Task: estimate the r2SCAN+rVV10 result for Pd$_{2}$HfSe$_{2}$S$_{4}$ (P$\bar{3}$m1).
Answer: modulus of rigidity (G) 20 GPa and modulus of elasticity 52 GPa

Task: estimate the r²SCAN result for Ag5Zn4Al (R-3m).
Answer: cell volume per atom 16 Å³/atom

Task: estimate the r2SCAN+rVV10 result for Bi$_{2}$O$_{2}$ICl (P4/nmm).
Answer: cell volume per atom 21 Å³/atom

Q: What does Boltzmann equation in r2SCAN give for β-HfB$_{2}$O$_{5}$ (temperature: 300)?
A: The BTE-calculated mean phonon thermal conductivity κ$_{ph}$ at 300 K using the r²SCAN functional is 13.19 W/(m·K), the minimum over directions of the lattice thermal conductivity κ$_{l}$ at 300 K from r2SCAN Boltzmann transport is 11.86 W/(m·K), the ratio of κ$_{L}$ in the most conductive direction to that in the least conductive at 300 K (Boltzmann transport, r²SCAN) is 1.34, the average phonon linewidth-to-frequency ratio at 300 K from the Boltzmann transport equation with r2SCAN is 0.87 % and the Wigner coherence term as a fraction of the total lattice thermal conductivity at 300 K (r2SCAN, Boltzmann transport) is 3.52 %.

Q: What does r²SCAN give for ScCu$_{3}$Al$_{2}$ (P6$_{3}$/mmc)?
A: The imaginary part of the interband dielectric function averaged over 800–2500 nm is 37.3, the volume-normalized absorption cross-section of a small spherical particle in water, averaged over λ = 700–1350 nm is 4.8 μm² per μm³ and the volume-normalized absorption cross-section of a small spherical particle in water, averaged over λ = 400–700 nm is 15.8 μm² per μm³.

Task: estimate the Boltzmann equation in PET-MAD, on a structure that the potential relaxed and DFT didn't result for LiNi$_{3}$CoO$_{8}$ (R$\bar{3}$m) (temperature: 300).
Answer: mean lattice thermal conductivity κ$_{L}$ at 300 K (BTE, machine learning potential) 24.37 W/(m·K), lattice thermal conductivity along the most conductive direction at 300 K from the Boltzmann transport equation with a machine-learned potential 36.26 W/(m·K), lattice thermal conductivity along the least conductive direction at 300 K (BTE, machine-learned potential) 0.60 W/(m·K), ratio of κ$_{L}$ along the most conductive direction to that along the least conductive at 300 K (Boltzmann transport, ML interatomic potential) 60.30, average isotopically pure lattice thermal conductivity at 300 K (BTE, machine-learning potential) 24.90 W/(m·K) and average phonon broadening relative to mode frequency at 300 K from the BTE with a machine-learning force field 2.03 %

Q: What does r2SCAN+rVV10 give for ThRhSn (P$\bar{6}$2m)?
A: The modulus of rigidity (G) is 55 GPa and the modulus of elasticity is 146 GPa.

Task: estimate the HSE06 result for Ba$_{2}$MgB$_{6}$O$_{12}$ (R$\bar{3}$) (remark: without LO-TO splitting).
Answer: ω$_{max}$(Γ) 1565 cm⁻¹

Q: What does HSE06 with spin-orbit coupling where it matters, over all directions give for Sr$_{5}$Sb$_{2}$O$_{2}$ (Ima2)?
A: The electron effective mass is 0.39 m0.

Task: estimate the r2SCAN+D4 result for LiAgSe (P4/mmm).
Answer: ρ 5.51 g/cm3

Q: What does HSE06, on the structure from r2SCAN give for CsAsP2O7 (C2)?
A: The electronic contribution to the relative permittivity at the HSE06 level is 2.50.

Task: estimate the r²SCAN result for CaRe$_{4}$B$_{4}$ (P4$_{2}$/n).
Answer: cell volume per atom 13 Å³/atom